First-principles data

We ran r2SCAN on an O atom (bonded to 4 Zn; 3.79 Å from the defect) at an O vacancy (charge 0; the missing O was bonded to 1 In and 3 Zn; nearest metals Zn at 1.6 Å, In at 1.6 Å, Zn at 2.2 Å, Zn at 2.8 Å and In at 3.3 Å) in amorphous In-Zn oxide (In:Zn = 1:2) (remark: not checked against measurements; a learned potential made the glass; it may ionize in a larger cell; with the core hole its sign may differ) and found that its initial-state O 1s binding-energy shift (relative to its element's mean in the defect-free film) is -0.25 eV and its initial-state O 1s binding-energy shift (relative to the same atom without the defect) is 0.00 eV.
When an O atom (bonded to 3 In and 1 Ga; 3.96 Å from the defect) at an O vacancy (charge 0; the missing O was bonded to 3 In; nearest metals In at 1.9 Å, In at 1.9 Å, In at 2.5 Å, In at 3.0 Å and Ga at 3.4 Å) in amorphous In-Ga-Zn oxide (In:Ga:Zn = 3:2:1) is calculated with r2SCAN (remark: not checked against measurements; a learned potential made the glass; with the core hole its sign may differ), the initial-state O 1s binding-energy shift (relative to its element's mean in the defect-free film) is 0.07 eV and the initial-state O 1s binding-energy shift (relative to the same atom without the defect) is 0.18 eV.
We ran r2SCAN on an O atom (neighbours Ga at 1.83 Å (which has 4 O), Zn at 1.91 Å (4 O), Ga at 1.91 Å (5 O)) in amorphous gallium zinc oxide with an atomic Ga:Zn ratio of 5:1 (no defects, quench #3) (remark: not checked against measurements; a learned potential made the glass) and found that its initial-state O 1s binding-energy shift (relative to its element's mean in the defect-free film) is -0.27 eV.
When an O atom (bonded to 3 Ga; 2.38 Å from the defect) at interstitial H (charge -1; as H on metal; nearest metals Ga at 1.7 Å, Ga at 1.9 Å, Ga at 2.8 Å, Ga at 3.2 Å and Ga at 3.3 Å) in amorphous Ga2O3 (a-Ga2O3) is calculated with r2SCAN (remark: not checked against measurements; a learned potential made the glass; usually not the lowest form at this charge; without the cell's charged background, about 0.2 eV higher per unit of positive charge; with the core hole its sign may differ), the initial-state O 1s binding-energy shift (relative to its element's mean in the defect-free film) is 0.18 eV and the initial-state O 1s binding-energy shift (relative to the same atom without the defect) is -0.32 eV.
We ran r2SCAN on an O atom (neighbours Zn at 1.97 Å (which has 4 O), In at 2.11 Å (5 O), In at 2.18 Å (6 O), In at 2.61 Å (4 O); 2.88 Å from the defect) at an O vacancy with one H 2.0 Å away (charge -1; as H on metal; the missing O was bonded to 1 In and 3 Zn; the metals nearest to the vacant site are In at 1.6 Å, Zn at 1.9 Å, Zn at 2.1 Å, Zn at 2.6 Å and Zn at 3.3 Å) in amorphous indium zinc oxide with an atomic In:Zn ratio of 1:1 (remark: not checked against measurements; a learned potential made the glass; it may ionize in a larger cell; metals trap two of the electrons, and in HSE06 such forms are almost never as stable as charge +1; without the cell's charged background, about 0.2 eV higher per unit of positive charge; with the core hole its sign may differ) and found that its initial-state O 1s binding-energy shift (relative to its element's mean in the defect-free film) is -0.01 eV and its initial-state O 1s binding-energy shift (relative to the same atom without the defect) is -0.46 eV.
We ran r2SCAN on an O atom (neighbours Ga at 1.80 Å (which has 4 O), Ga at 1.84 Å (5 O), Zn at 2.01 Å (4 O)) in amorphous gallium zinc oxide with an atomic Ga:Zn ratio of 1:2 (no defects, quench #4) (remark: not checked against measurements; a learned potential made the glass) and found that its initial-state O 1s binding-energy shift (relative to its element's mean in the defect-free film) is -0.69 eV.
We ran r2SCAN on an O atom (bonded to 1 In, 1 Ga and 1 Zn; 3.68 Å from the defect) at an O vacancy holding two H (charge 0; as two H on metals; the missing O was bonded to 2 Ga and 1 Zn; nearest metals Ga at 1.7 Å, Zn at 2.6 Å, Ga at 2.6 Å, Ga at 3.1 Å and Ga at 3.1 Å) in amorphous In-Ga-Zn oxide (In:Ga:Zn = 1:2:1) (remark: not checked against measurements; a learned potential made the glass; includes a lasting rearrangement of the glass; with the core hole its sign may differ) and found that its initial-state O 1s binding-energy shift (relative to its element's mean in the defect-free film) is 0.09 eV and its initial-state O 1s binding-energy shift (relative to the same atom without the defect) is 0.24 eV.
We ran r2SCAN on an O atom (neighbours Zn at 2.03 Å (which has 5 O), In at 2.05 Å (6 O), In at 2.14 Å (4 O); 3.57 Å from the defect) at an O vacancy with one H 3.0 Å away (charge -1; as H on metal; the missing O was bonded to 1 In, 1 Ga and 1 Zn; the metals nearest to the vacant site are Zn at 1.6 Å, In at 2.0 Å, Ga at 2.5 Å, Zn at 3.1 Å and Zn at 3.5 Å) in amorphous InGaZnO4 (cooled at 270 K/ps) (remark: not checked against measurements; a learned potential made the glass; it may ionize in a larger cell; metals trap two of the electrons, and in HSE06 such forms are almost never as stable as charge +1; includes a lasting rearrangement of the glass; without the cell's charged background, about 0.2 eV higher per unit of positive charge; with the core hole its sign may differ) and found that its initial-state O 1s binding-energy shift (relative to its element's mean in the defect-free film) is -1.11 eV and its initial-state O 1s binding-energy shift (relative to the same atom without the defect) is -0.73 eV.
When an O atom (bonded to 3 In; 3.56 Å from the defect) at an O vacancy holding one H (charge -1; as H on metal; the missing O was bonded to 3 In and 1 Ga; nearest metals In at 1.8 Å, Ga at 1.9 Å, In at 2.4 Å, In at 2.8 Å and In at 3.4 Å) in amorphous In-Ga-Zn oxide (In:Ga:Zn = 10:1:1) is calculated with r2SCAN (remark: not checked against measurements; a learned potential made the glass; it may ionize in a larger cell; metals trap two of the electrons, and in HSE06 such forms are almost never as stable as charge +1; without the cell's charged background, about 0.2 eV higher per unit of positive charge; with the core hole its sign may differ), the initial-state O 1s binding-energy shift (relative to its element's mean in the defect-free film) is -1.19 eV and the initial-state O 1s binding-energy shift (relative to the same atom without the defect) is -0.21 eV.
When an O atom (bonded to 2 In and 2 Ga; 3.95 Å from the defect) at an O vacancy (charge +2; the missing O was bonded to 2 In and 2 Ga; nearest metals Ga at 2.3 Å, In at 2.4 Å, Ga at 2.4 Å, In at 2.4 Å and Ga at 3.3 Å) in amorphous In-Ga oxide (In:Ga = 1:2) is calculated with r2SCAN (remark: not checked against measurements; a learned potential made the glass; without the cell's charged background, about 0.2 eV higher per unit of positive charge; with the core hole its sign may differ), the initial-state O 1s binding-energy shift (relative to its element's mean in the defect-free film) is 0.71 eV and the initial-state O 1s binding-energy shift (relative to the same atom without the defect) is 0.07 eV.
We ran r2SCAN on an O atom (of a hydroxyl; neighbours Zn at 1.99 Å (which has 5 O), In at 2.12 Å (5 O); H at 0.984 Å; 0.98 Å from the defect) at interstitial H (charge -1; as a hydroxyl; nearest metals Zn at 2.4 Å, Ga at 2.6 Å, In at 2.7 Å, In at 2.8 Å and Ga at 3.0 Å) in amorphous In-Ga-Zn oxide (In:Ga:Zn = 2:3:1) (remark: not checked against measurements; a learned potential made the glass; it may ionize in a larger cell; metals trap two of the electrons, and in HSE06 such forms are almost never as stable as charge +1; without the cell's charged background, about 0.2 eV higher per unit of positive charge; with the core hole its sign may differ) and found that its initial-state O 1s binding-energy shift (relative to its element's mean in the defect-free film) is 0.20 eV and its initial-state O 1s binding-energy shift (relative to the same atom without the defect) is 0.66 eV.
We ran r2SCAN on an O atom (bonded to 1 In and 2 Zn; to 2 In and 2 Zn without the defect; 3.50 Å from the defect) at an O vacancy (charge +2; the missing O was bonded to 1 Ga and 3 Zn; nearest metals Zn at 2.1 Å, Zn at 2.3 Å, Ga at 2.9 Å, Zn at 2.9 Å and Zn at 3.4 Å) in amorphous In-Ga-Zn-O (In:Ga:Zn = 1:1:2) (remark: not checked against measurements; a learned potential made the glass; without the cell's charged background, about 0.2 eV higher per unit of positive charge; with the core hole its sign may differ) and found that its initial-state O 1s binding-energy shift (relative to its element's mean in the defect-free film) is 0.00 eV and its initial-state O 1s binding-energy shift (relative to the same atom without the defect) is -0.05 eV.
We ran r2SCAN on an O atom (bonded to 3 In and 1 Ga; 3.40 Å from the defect) at interstitial H (charge +1; as a hydroxyl; nearest metals Ga at 2.4 Å, In at 2.6 Å, Ga at 2.9 Å, In at 2.9 Å and In at 3.1 Å) in amorphous In-Ga oxide (In:Ga = 2:1) (remark: not checked against measurements; a learned potential made the glass; without the cell's charged background, about 0.2 eV higher per unit of positive charge; with the core hole its sign may differ) and found that its initial-state O 1s binding-energy shift (relative to its element's mean in the defect-free film) is 0.37 eV and its initial-state O 1s binding-energy shift (relative to the same atom without the defect) is 0.42 eV.
When an O atom (neighbours Ga at 1.81 Å (which has 4 O), In at 2.19 Å (5 O), In at 2.37 Å (7 O); 2.48 Å from the defect) at an O vacancy holding two H (charge 0; as two H on metals; the missing O was bonded to 2 In and 2 Ga; nearest metals Ga at 1.8 Å, In at 2.3 Å, Ga at 2.5 Å, In at 2.6 Å and Ga at 3.5 Å) in amorphous In-Ga oxide (In:Ga = 3:1) is calculated with r2SCAN (remark: not checked against measurements; a learned potential made the glass; with the core hole its sign may differ), the initial-state O 1s binding-energy shift (relative to its element's mean in the defect-free film) is -0.49 eV and the initial-state O 1s binding-energy shift (relative to the same atom without the defect) is -0.64 eV.
When an O atom (bonded to 1 In and 2 Ga; 3.05 Å from the defect) at interstitial H (charge +1; as a hydroxyl; nearest metals Ga at 2.5 Å, In at 2.6 Å, Ga at 2.6 Å, Ga at 2.7 Å and In at 2.8 Å) in amorphous indium gallium oxide with an atomic In:Ga ratio of 1:1 is calculated with r2SCAN (remark: not checked against measurements; a learned potential made the glass; includes a lasting rearrangement of the glass; without the cell's charged background, about 0.2 eV higher per unit of positive charge; with the core hole its sign may differ), the initial-state O 1s binding-energy shift (relative to its element's mean in the defect-free film) is 0.24 eV and the initial-state O 1s binding-energy shift (relative to the same atom without the defect) is -0.07 eV.
We ran r2SCAN on an O atom (bonded to 4 In; 2.66 Å from the defect) at an O vacancy holding one H (charge -1; as H on metal; the missing O was bonded to 3 In; nearest metals In at 1.7 Å, In at 1.9 Å, In at 2.2 Å, In at 3.3 Å and In at 3.7 Å) in amorphous In2O3 (a-In2O3) (remark: not checked against measurements; a learned potential made the glass; the structure isn't a minimum in HSE06; it may ionize in a larger cell; metals trap two of the electrons, and in HSE06 such forms are almost never as stable as charge +1; without the cell's charged background, about 0.2 eV higher per unit of positive charge; with the core hole its sign may differ) and found that its initial-state O 1s binding-energy shift (relative to its element's mean in the defect-free film) is 0.01 eV and its initial-state O 1s binding-energy shift (relative to the same atom without the defect) is -0.10 eV.